Computed values

| Formula | Space group | System | Theory | Remark | Result |
|---|---|---|---|---|---|
| gallium phosphide (GaP) | - | platinum atom occupying a gallium lattice site (Pt_{Ga}), total spin moment of 1 μB in the 0 charge state and 0 μB in the -1 charge state | HISS | the spin is unsure; a lower electronic state was found; such values missed their lab check | structural relaxation energy of the q = 0 state from the atomic positions of the q = -1 state 0.25 eV; Huang-Rhys parameter for charge state 0, from the relaxed geometry of charge state -1 17; effective phonon frequency ħΩ for charge state 0 in the 0/-1 configuration coordinate diagram 13 meV; structural relaxation energy of the q = -1 state from the atomic positions of the q = 0 state 0.20 eV; Huang-Rhys parameter for charge state -1, from the relaxed geometry of charge state 0 15; effective phonon frequency ħΩ for charge state -1 in the 0/-1 configuration coordinate diagram 12 meV |
| zinc oxide (ZnO) | - | aluminum-copper pair (Al_{Zn}–Cu_{Zn}), C1 geometry, q = 0 | r2SCAN | the structure may be metastable in r2SCAN | interatomic distance d_Al–O from the defect Al, averaged over 4 adjacent O atoms 1.786 Å; net spin magnetic moment 0 μ_B |
| monoclinic HfO2 | P21/c | Mg on Hf's site next to Zr on Hf's site, charge -1, spin 1/2, about C1 symmetry, nucleus: Zr with 7 O at 1.97 to 2.32 Å, part of the defect, 4.33 Å from the atom with the most spin | PBEsol on HSE06 geometries | this charge is never the stable one; the isotropic part lacks core polarization | ⁹¹Zr dipolar hyperfine term T (A∥ = a_iso + 2T) -0.39 MHz |
| Se-site-doped 2H-WSe₂ (P63/mmc) with an atomic ratio Sb/(Se + Sb) of 1% (3.2×10²⁰ cm⁻³) | - | bulk layered structure, periodically repeated neutral impurities, r2SCAN+rVV10 lattice of the pure host, spin-orbit coupling not included | TASK on r²SCAN+rVV10 geometries | the same calculation in HSE06 missed its lab check; the sampled k-points may miss some valleys | m*_opt (undoped host + jellium, same hole concentration) 0.820 m_0; bare plasma frequency ωp of the pristine host at equal hole density in a uniform neutralising background 0.736 eV |
| intact Si–O bond close to the interface of SiO₂ on Si₀.₅Ge₀.₅(001) strained to the Si lattice | - | 0.8 Å into the amorphous SiO2 from interface 1, total charge 0, reaction: among the atoms of Si-O + H2O, a step that breaks O-H and forms Si-O, Si-O and O-H | r2SCAN | one path at one site in one model; a more direct path may be much lower; not checked against measurements | ETS − E(site⁰) − E(H₂O, gas) 1.89 eV |
| inward migration of boron at the stepped (211) surface of iridium | - | 1.4 B nm⁻², initial state: lowest-energy site ≤ 2.15 Å deep, final state: lowest-energy site 2.15–4.3 Å deep | r²SCAN+rVV10 on rescaled rev-vdW-DF2 geometries | not checked against measurements | overall activation energy (no ZPE) 2.50 eV |
| intermediate species in the gas-phase formation of Rh(GeH₂Cl)Cl₂ from RhCl₃ and GeH₂ via insertion | - | singlet, with both the reactant and the product bonds | r²SCAN-D4//ωB97X-D3(BJ) | not checked against measurements; a ground state's spin is unsure | H(298 K) − ΣH(free reactants, 298 K) -324.5 kJ/mol |
| tungsten (W) | Im3̄m | W-site P at an edge dislocation with b ∥ ⟨100⟩, b = ⟨100⟩, line direction ⟨011⟩, slip plane (011), defect spacing of 8.9 Å along the line | r²SCAN on PBEsol geometries | this method missed its lab check | dislocation binding energy Eb (Eb > 0 means attraction) 3.46 eV |
| amorphous multicomponent oxide with In, Ga and Zn cations in a mole ratio of 5:1:3 | - | O atom (bonded to 4 In at 2.06 to 2.36 Å), no defects, quench #6 | r²SCAN with semicore states | such values missed their lab check; a learned potential made the glass | electric quadrupole coupling constant C_Q of the O-17 nucleus 1.55 MHz |
| H loss from CH₃CH* to give CH₂CH* and H* on the Si-terminated (210) facet of HfSi (axis convention b < c < a) | - | - | harmonic transition-state theory on r²SCAN+rVV10//rev-vdW-DF2 | the same calculation in rev-vdW-DF2 missed its lab check on barriers | log10 of the forward rate constant in s⁻¹ at 200 °C 5.2; log10 of the forward rate constant in s⁻¹ at 300 °C 6.5; log10 of the forward rate constant in s⁻¹ at 400 °C 7.5; 300 °C reverse rate constant per site at unit coverages, log10(k/s⁻¹) 9.2 |
| amorphous multicomponent oxide with In, Ga and Zn cations in a mole ratio of 2:3:1 | - | Ga atom (bonded to 4 O at 1.83 to 1.93 Å) (the higher in coupling of 2 such), no defects, quench #4 | r²SCAN with semicore states | such values missed their lab check; a learned potential made the glass | ⁷¹Ga NMR quadrupolar coupling parameter C_Q 18.2 MHz |
| zirconium nitride (ZrN) | Fm3̄m | compressive loading in the [100] direction, uniaxial stress state | r2SCAN | past the first instability in r2SCAN | relative volume change at 14% compressive strain -8.4 %; relative volume change at 16% compressive strain -9.3 %; relative volume change at 18% compressive strain -9.9 %; relative volume change at 20% compressive strain -10.5 %; relative volume change at 22% compressive strain -10.4 %; relative volume change at 23% compressive strain -8.6 % |
| α-cristobalite SiO₂(101) with a single-silanol density of 4.9 nm⁻² | - | band of the bend of OH bonded to Si (the highest in wavenumber of 3 such; one mode per cell) at the reacting site before the step O-Ru(C5H5)(CO)2* + H2O → O-Ru(OH)(CO)2* + CpH (earlier: RuCpEt(CO)2 binds at O-H and loses Et as C2H6), 1.6 nm² supercell | rev-vdW-DF2 | such values missed their lab check in r2SCAN+rVV10 | harmonic vibrational wavenumber ν̃ 1085 cm-1 |
| hydroxyl-terminated α-Al₂O₃(0001) at a bridging OH coverage of 15.3 nm⁻² | - | Al atom (in C3H8AlO2; bonded to 2 O, and to 3 O of the surface) of the adsorbed product of the step O-AlMe(OiPr)* + H2O → O-Al(OH)(OiPr)* + CH4 (earlier: AlMe2(OiPr) monomer binds at O-H and loses Me as CH4), adsorption density 0.73 nm⁻² | r²SCAN ΔSCF on r²SCAN+rVV10 geometries | its lab check passed, but had no case like this; the product may have lower forms | ΔBE(Al 2p3/2) vs. the substrate peak 0.33 eV; Al 2p3/2 XPS shift due to initial-state effects, measured from the substrate's own peak -0.09 eV |
| a single B adatom on monolayer WSe2 | - | - | r²SCAN+rVV10 | this method missed its lab check on barriers; the search for paths was incomplete; a lower site may have been missed; the adatom is metastable, as it's lower once it enters or rearranges the surface; it may sink or react before it hops; a saddle lies slightly off the traced path; a lower route may have been missed | Ed (hopping, easiest direction) 1.415 eV |
| reaction RuCp2* + O* → Ru(cyclo[CCHCHCHCH])(Cp)* + OH* on Ru(0001) precovered with 10.1 O per nm² | - | 1.59 nm² surface supercell | rev-vdW-DF2 | the barrier may be too high, as the path starts above the reactants' lowest state | ΔZPE‡ (forward) -0.13 eV |